Calculations on SrPdSb2 (strontium palladium antimonide) in #63 with r2SCAN+rVV10 yield a wavelength at the reflectance minimum of 460 nm and a reflectance at the dip of 36 %.

Calculations on HfIn2TeO8 in #65 with r2SCAN yield a formation enthalpy of -2.06 eV per atom.